LAK ΔSCF on r2SCAN geometries predicts that a Zn atom (with a share of the trapped electrons; neighbours O at 1.92, 1.93 and 2.37 Å; nearest metal Ga at 2.41 Å; 1.9 Å from the defect) at an O vacancy (charge 0; the missing O was bonded to 2 Ga and 1 Zn; nearest metals Ga at 1.7 Å, Ga at 1.8 Å, Zn at 1.9 Å, Zn at 2.9 Å and Zn at 3.6 Å) in a-InGaZnO$_4$ at a low density of 5.24 g/cm³ (remark: not checked against measurements; a learned potential made the glass) has a core-level Zn 2p binding-energy shift (relative to its element's mean in the defect-free film) of -0.22 eV.